First-principles data

Calculations on an O atom (bonded to 2 Ga and 1 Zn; 2.72 Å from the defect) at interstitial H (charge +1; as a hydroxyl; nearest metals Zn at 2.5 Å, In at 2.7 Å, Zn at 2.8 Å, Ga at 3.0 Å and Zn at 3.0 Å) in In-Ga-Zn oxide (amorphous, 1:3:2 metal atomic ratio) with DFT-r2SCAN (remark: not checked against measurements; a learned potential made the glass; without the cell's charged background, about 0.2 eV higher per unit of positive charge; with the core hole its sign may differ) yield an initial-state ΔBE(O 1s) vs. the O mean in the defect-free film of 0.01 eV and an initial-state chemical shift of the O 1s XPS binding energy from the same atom's defect-free value of 0.10 eV.

With DFT-r2SCAN, we obtain for an O atom (bonded to 1 In and 2 Ga; 3.73 Å from the defect) at an O vacancy holding two H (charge 0; as two H on metals; the missing O was bonded to 2 In, 1 Ga and 1 Zn; nearest metals In at 2.0 Å, Ga at 2.3 Å, In at 2.5 Å, Zn at 2.5 Å and Zn at 3.4 Å) in amorphous InGaZnO4 of low density (4.75 g/cm³) (remark: not checked against measurements; a learned potential made the glass; with the core hole its sign may differ) an initial-state ΔBE(O 1s) vs. the O mean in the defect-free film of -0.32 eV and an initial-state chemical shift of the O 1s XPS binding energy from the same atom's defect-free value of 0.03 eV.

With DFT-r2SCAN, we obtain for an O atom (bonded to 3 Ga; 3.15 Å from the defect) at interstitial H (charge -1; as H on metal; nearest metals Ga at 1.6 Å, Ga at 2.1 Å, Ga at 2.8 Å, Ga at 2.8 Å and Ga at 3.5 Å) in amorphous Ga2O3 (remark: not checked against measurements; a learned potential made the glass; usually not the lowest form at this charge; without the cell's charged background, about 0.2 eV higher per unit of positive charge; with the core hole its sign may differ) an initial-state ΔBE(O 1s) vs. the O mean in the defect-free film of -0.09 eV and an initial-state chemical shift of the O 1s XPS binding energy from the same atom's defect-free value of 0.03 eV.

With DFT-r2SCAN, we obtain for an O atom (bonded to 2 In and 2 Zn; 3.95 Å from the defect) at interstitial H (charge +1; as a hydroxyl; nearest metals In at 2.6 Å, In at 2.7 Å, In at 2.7 Å, In at 2.8 Å and In at 3.0 Å) in non-crystalline In-Zn oxide of metal composition In:Zn = 5:1 (remark: not checked against measurements; a learned potential made the glass; without the cell's charged background, about 0.2 eV higher per unit of positive charge; with the core hole its sign may differ) an initial-state ΔBE(O 1s) vs. the O mean in the defect-free film of -0.03 eV and an initial-state chemical shift of the O 1s XPS binding energy from the same atom's defect-free value of 0.04 eV.

With DFT-r2SCAN, we obtain for an O atom (bonded to 4 In; 3.70 Å from the defect) at interstitial H (charge +1; as a hydroxyl; nearest metals Ga at 2.7 Å, In at 2.8 Å, In at 2.8 Å, In at 2.8 Å and Zn at 2.9 Å) in In-Ga-Zn oxide (amorphous, 3:1:2 metal atomic ratio) (remark: not checked against measurements; a learned potential made the glass; includes a lasting rearrangement of the glass; without the cell's charged background, about 0.2 eV higher per unit of positive charge; with the core hole its sign may differ) an initial-state ΔBE(O 1s) vs. the O mean in the defect-free film of 0.49 eV and an initial-state chemical shift of the O 1s XPS binding energy from the same atom's defect-free value of -0.08 eV.

Calculations on an O atom (bonded to 2 In and 2 Zn; 2.95 Å from the defect) at interstitial H (charge +1; as a hydroxyl; nearest metals Zn at 2.5 Å, Zn at 2.6 Å, Ga at 2.7 Å, In at 2.7 Å and In at 2.9 Å) in In-Ga-Zn oxide (amorphous, 2:2:1 metal atomic ratio) with DFT-r2SCAN (remark: not checked against measurements; a learned potential made the glass; without the cell's charged background, about 0.2 eV higher per unit of positive charge; with the core hole its sign may differ) yield an initial-state ΔBE(O 1s) vs. the O mean in the defect-free film of 0.20 eV and an initial-state chemical shift of the O 1s XPS binding energy from the same atom's defect-free value of 0.08 eV.

With DFT-r2SCAN, we obtain for an O atom (bonded to 1 In, 2 Ga and 1 Zn; 3.72 Å from the defect) at interstitial H (charge -1; as H on metal; nearest metals Ga at 1.5 Å, Ga at 1.9 Å, Ga at 3.1 Å, Ga at 3.6 Å and In at 3.8 Å) in In-Ga-Zn oxide (amorphous, 2:3:1 metal atomic ratio) (remark: not checked against measurements; a learned potential made the glass; usually not the lowest form at this charge; includes a lasting rearrangement of the glass; without the cell's charged background, about 0.2 eV higher per unit of positive charge; with the core hole its sign may differ) an initial-state ΔBE(O 1s) vs. the O mean in the defect-free film of -0.36 eV and an initial-state chemical shift of the O 1s XPS binding energy from the same atom's defect-free value of -0.45 eV.

Calculations on an O atom (bonded to 1 In, 1 Ga and 2 Zn; 2.97 Å from the defect) at an O vacancy holding one H (charge +1; as H on metal; the missing O was bonded to 1 Ga and 2 Zn; nearest metals Ga at 1.9 Å, Zn at 2.0 Å, Zn at 2.8 Å, Zn at 3.0 Å and Zn at 3.3 Å) in In-Ga-Zn oxide (amorphous, 2:1:1 metal atomic ratio) with DFT-r2SCAN (remark: not checked against measurements; a learned potential made the glass; without the cell's charged background, about 0.2 eV higher per unit of positive charge; with the core hole its sign may differ) yield an initial-state ΔBE(O 1s) vs. the O mean in the defect-free film of 0.35 eV and an initial-state chemical shift of the O 1s XPS binding energy from the same atom's defect-free value of 0.01 eV.